DFT results

Calculations on the La(Hf)–C(O) complex in hafnium zirconate (HfZrO4) (Pc) (polar orthorhombic phase, Hf and Zr in alternate (001) planes, charge -1, on the O site with 2 Hf at 2.12 to 2.24 Å and 2 Zr at 2.15 to 2.26 Å, atom: Hf with 6 O at 2.02 to 2.26 Å and 1 C at 2.13 Å, 2.1 Å from the defect) with r2SCAN ΔSCF (remark: such values missed their lab check, which had only other elements; the frozen core may make Hf's shifts 10 to 20% too large) yield a Hf 4f core-electron binding energy shift (ΔCEBE) relative to the pristine lattice of -0.98 eV, an initial-state contribution to the Hf 4f core-level shift relative to the perfect crystal of -0.74 eV and a final-state term of the Hf 4f CLS (referenced to the defect-free bulk) of -0.24 eV.
Calculations on the Ni(i)–Sn(Si) complex in elemental silicon (Si) (charge +1, spin 1/2, about Cs symmetry, nucleus: Si with 4 Si at 2.34 to 2.36 Å, 4.57 Å from the atom with the most spin, mean of 2 alike) with DFT-HSE06 (remark: sensitive to the k-mesh; the isotropic part lacks core polarization) yield an isotropic ²⁹Si hyperfine parameter A_iso of -7.60 MHz and an axial component b of the ²⁹Si hyperfine tensor (A∥ = a + 2b) of -3.00 MHz.
With PBEsol ΔSCF on r2SCAN+rVV10 geometries, we obtain for a Cl atom (in AlCl2; bonded to Al; accepting 2 H bonds from O) of the adsorbed product of the step O-H* + AlCl3 → O-AlCl2* + HCl on amorphous HfO2 bearing 6.7 OH groups per square nanometer (surface coverage 0.84 nm⁻²) (remark: not checked against measurements; one small patch, and a learned potential made the glass; the product may have lower forms) a Cl 2p3/2 core-level shift (CLS) from the line of Cl bound to Al in gas-phase AlCl3 of -2.80 eV.
With r2SCAN+rVV10, we obtain for the etch step *AlF + HF(g) → *AlF-F + H (on 1 N) (HF splitting its H-F bond) on AlN(0001), with three F for every four top Al atoms (at a site with one Al that starts bonded to F at 1.67, N at 1.91, N at 1.93 and N at 1.93 Å, 1.00 nm² cell) (remark: not checked against measurements; a higher saddle may lie on the way; the polar slab has an unscreened field; the saddle covers only a later part of the step) an activation barrier relative to the adsorbed reactants of 1.21 eV and a saddle-point energy relative to the separated-reactant asymptote of -0.35 eV.
With HSE06 on r2SCAN geometries, we obtain for an O atom (bonded to 2 Ga and 1 Zn; 2.83 Å from the defect) at an O vacancy holding two H (charge +2; as one H on metal and a hydroxyl; the missing O was bonded to 1 Ga and 3 Zn; nearest metals Zn at 1.8 Å, Zn at 1.9 Å, Ga at 2.2 Å, Zn at 2.9 Å and Ga at 3.3 Å) in amorphous In-Ga-Zn oxide (In:Ga:Zn = 1:3:2) (remark: such values missed their lab check; a learned potential made the glass) an oxygen-17 quadrupolar coupling C_Q of 5.88 MHz.
Calculations on indium monoarsenide (InAs) (F-43m) (shear plane (110), shear direction [001], remaining stresses zero) with DFT-r2SCAN yield a d(In–As) of the most stretched bond at shear strain γ = 0% of 2.646 Å, a d(In–As) of the most stretched bond at shear strain γ = 1.4% of 2.652 Å, a d(In–As) of the most stretched bond at shear strain γ = 3.5% of 2.662 Å, a d(In–As) of the most stretched bond at shear strain γ = 7% of 2.680 Å, a d(In–As) of the most stretched bond at shear strain γ = 10.5% of 2.700 Å and a d(In–As) of the most stretched bond at shear strain γ = 14% of 2.723 Å.
Calculations on a near-interface Si dangling bond with one Si–Si and two Si–O back bonds in a stack of SiO2 on Si0.75Ge0.25(110) coherently strained to Si (1.4 Å into the amorphous SiO2 from interface 1, total charge 0, reaction: Si-F + H2O → Si-OH + HF) with DFT-HSE06 (remark: one path at one site in one model; an end point may not be fully relaxed; the path dips below its start; the reactants have a lower arrangement; not checked against measurements) yield an IS energy vs. isolated neutral passivated site + H2O(g) of 0.79 eV.
Calculations on the Mn(Ga)–Ca(Ga) complex in gallium mononitride (GaN) (net spin moment: 2 μB for charge +1, 3 μB for charge 0) with DFT-r2SCAN (remark: this method missed its lab check) yield an E(0/+1) - E_VBM of 0.78 eV and an E_CBM - E(0/+1) of 1.58 eV.
Calculations on palladium monosilicide (PdSi) (Pnma) (MnP structure with b < a < c, under uniaxial tensile stress in the [010] direction) with DFT-r2SCAN (remark: past the first instability in r2SCAN) yield a true stress at 15% tensile strain of 14.0 GPa, a true stress at 17.5% tensile strain of 15.0 GPa, a true stress at 20% tensile strain of 15.2 GPa, a true stress at 21.2% tensile strain of 15.0 GPa and a true stress at 22.5% tensile strain of 14.1 GPa.
With DFT-HSE06, we obtain for Fe(Si) in zinc-blende carborundum (3C polytype, charge -1, spin 5/2, about Td symmetry, nucleus: C with 4 Si at 1.88 to 1.89 Å, 3.61 Å from the atom with the most spin, mean of 12 alike) a carbon-13 contact hyperfine coupling of -0.24 MHz, a b(¹³C) (where A∥ = a + 2b) of 0.33 MHz, an integrated spin magnetization in the atom's Voronoi volume of 0.002 electrons and a l = 1 component of the spin population in the atom's PAW sphere of 0.001 electrons.
Calculations on an ordered monolayer of the amine C4H11N (R-NH2 → RNH2*, R = butyl) on bare RuO2(110) (3.4 molecules per nm², 2 per cell) with r2SCAN+rVV10 on rev-vdW-DF2 geometries (remark: this kind of calculation missed its lab check; r2SCAN+rVV10's magnetism here may be an artefact; such changes were mostly too negative; without spin, though the layer may be magnetic) yield an overlayer-induced change in work function ΔW of -1.95 eV.
With HSE06 (partly with r2SCAN force constants) + T-matrix and Boltzmann transport, we obtain for Br(O) in beta-gallium sesquioxide (O site (CN = 3, two octahedral Ga neighbors), defect charge +1, defect density 1e20 cm^-3, carrier scattering of phonons excluded, mean over crystal directions) (remark: the same calculation in r2SCAN missed its lab check on dopants that give free carriers; the defect's scattering is probably a little low) a lattice thermal conductivity κL at room temperature for a boundary mean free path of 20 nm of 4.87 W/(m K), a lattice thermal conductivity κL at room temperature for a boundary mean free path of 100 nm of 7.45 W/(m K) and a lattice thermal conductivity κL at room temperature for a boundary mean free path of 1000 nm of 11.1 W/(m K).
Calculations on Sb(N) in tantalum(III) nitride (TaN) (P-6m2) (element-rich limits at μi = μi(pure element) or where a vacancy formation energy reaches zero, other compounds neglected) with RPBE on r2SCAN geometries (remark: not checked against measurements) yield a solution energy of Sb under Ta-rich conditions, relative to bulk Sb of 8.28 eV and a solution energy of Sb under N-rich conditions, relative to bulk Sb of 10.17 eV.
Calculations on an O atom (bonded to 1 In and 2 Zn; to 2 In and 2 Zn without the defect; 3.78 Å from the defect) at an O vacancy holding two H (charge +2; as one H on metal and a hydroxyl; the missing O was bonded to 3 In and 1 Zn; nearest metals Zn at 1.9 Å, In at 2.1 Å, In at 2.2 Å, Ga at 3.7 Å and In at 3.8 Å) in amorphous In-Ga-Zn oxide (In:Ga:Zn = 2:1:2) with DFT-r2SCAN (remark: not checked against measurements; a learned potential made the glass; without the cell's charged background, about 0.2 eV higher per unit of positive charge; with the core hole its sign may differ) yield an initial-state O 1s binding energy relative to the average for oxygen in the defect-free film of -0.29 eV and an O 1s binding energy shift without final-state effects, relative to the same atom in the absence of the defect of -0.07 eV.
With r2SCAN ΔSCF on r2SCAN+rVV10 geometries, we obtain for a C atom (in C6H17N2Si; bonded to 3 H and Si) of reacted SiMe2(NMe2)2 (split into C6H17N2Si (on N and Si) and H (on N)) on adsorbate-free β-Si3N4(0001) (surface coverage 0.67 nm⁻²) (remark: not checked against measurements; the surface is metastable, as it has a lower form; other products may be lower) a C 1s core-electron binding energy shift (ΔCEBE) from C with 3 H and one Si as bonded neighbors in an isolated Me2Si(NMe2)2 molecule of 0.37 eV, an initial-state contribution to ΔEB(C 1s), referenced to the C site with one Si and 3 H neighbors in Si(CH3)2[N(CH3)2]2(g) of 1.59 eV and a final-state screening contribution to the C 1s core-level shift vs C bound to 3 H and one Si in gaseous bis(dimethylamino)dimethylsilane of -1.22 eV.
Calculations on a Si dangling bond (backed by one Ge, one O and one Si) with B in place of the Si near the interface of SiO2 on Si0.5Ge0.5(001) strained to Si (d_int = 0.7 Å (in Si0.5Ge0.5, from interface #2)) with DFT-HSE06 (remark: one site in one model) yield a spin-only total magnetic moment of the supercell, charge state 0 of 0.00 μ_B, a B–O bond length, the shortest bond of the B atom, in charge state 0 of 1.338 Å and an IAO charge of the B atom, charge state 0 of 0.08 e.
With r2SCAN molecular dynamics, we obtain for the N PKA in disilicon dinitride oxide (Si2N2O) (sinoite structure, axes c < b < a, PKA bonded to 3 Si, 200-atom supercell, 0 K, recoil about 3° off [001] and 63° from the nearest bond direction, impact parameter 0.2 Å to the N atom 4.8 Å ahead, single trajectory at 61.6 eV PKA energy) a PKA displacement at t = 293.65 fs of 2.64 Å and a PKA displacement at t = 437.34 fs of 3.17 Å.
Calculations on I interstitial migration in rhodium monosilicide (RhSi) (Pnma) (ground state I on a Si site with the Si kicked out, highest saddle point for migration along [010], I coordinated by 5 Rh and 4 Si, host Rh and Si displaced from lattice sites) with DFT-r2SCAN yield a minimum I-Rh distance of 2.41 Å, a minimum I-Si distance of 2.70 Å, an I–vacancy distance (vacancy on the nearest ideal Rh site) of 1.28 Å and a separation between the iodine atom and the closest vacant silicon lattice site of 1.4 Å.
Calculations on the V(Mg)–N(O) complex in magnesium monoxide (MgO) (charge 0, spin 1/2, about Cs symmetry, nucleus: Mg with 5 O at 2.00 to 2.15 Å, 2.55 Å from the atom with the most spin) with DFT-HSE06 (remark: this charge is never the stable one; the isotropic part lacks core polarization) yield a ²⁵Mg A-tensor eigenvalue closest to zero of -0.49 MHz, an intermediate-magnitude principal value of the ²⁵Mg hyperfine tensor of 0.57 MHz and a largest-magnitude principal value of the ²⁵Mg hyperfine tensor of 0.59 MHz.
Calculations on the reaction Zr(N(CH3)2)4(g) + Si2H6(g) → ZrSi2(s) + 4 CH3NCH2(g) + 5 H2(g) with r2SCAN+rVV10//rev-vdW-DF2 (remark: this method missed its lab check, putting depositions too far uphill) yield a ΔE_rxn (electronic) of 4.65 eV, a ΔG_rxn (200 °C, each gas at 1 bar) of -0.30 eV, a ΔG_rxn (300 °C, each gas at 1 bar) of -1.17 eV and a ΔG_rxn (400 °C, each gas at 1 bar) of -2.04 eV.
With PBE0-D3(BJ) on r2SCAN+rVV10 geometries, we obtain for the reaction Si-F + H2S → Si-SH + HF of one molecule with one Si-F bond in fluorinated silica glass (SiOF) at 7 at.% F (simulated as Si36F8O68) (typical-bond average, N = 3) (remark: barely checked against measurements; the glass is a bond-switching model; probably about 0.2 eV too low, to judge by coupled cluster on molecules) an E(TS) − E(free molecule) − E(empty glass) of 1.80 eV and an activation energy relative to the molecule's lowest-energy state next to the bond of 1.86 eV.
With r2SCAN+rVV10//rev-vdW-DF2, we obtain for AlH(CH3) adsorbate on Al/Cu-terminated η2-CuAl(001) slab (axes b < c < a) (remark: the same calculation in rev-vdW-DF2 missed its lab check) an E_f relative to Al(s) and CH4(g) of -0.19 eV.
With DFT-r2SCAN, we obtain for Ir(B) in Al7BN8 (Cm) (atomically ordered alloy) a Bader charge on Ir for defect charge state q = +2 of 1.34 e, a Bader charge on Ir for defect charge state q = +1 of 1.11 e, a Bader charge on Ir for defect charge state q = 0 of 0.84 e, a Bader charge on Ir for defect charge state q = -3 of -0.55 e and a Bader charge on Ir for defect charge state q = -4 of -1.24 e.
Calculations on the gas-phase formation of RuOClF3 and SiH2ClF from RuOF4 and SiH2Cl2 via ligand exchange with r2SCAN-D4//ωB97X-D3(BJ) (remark: not checked against measurements; DFT didn't confirm the whole path; a lower saddle may exist) yield a ΔHTS (298 K, singlet, step 2 of 2, vs. separated reactants) of 18.1 kJ mol⁻¹.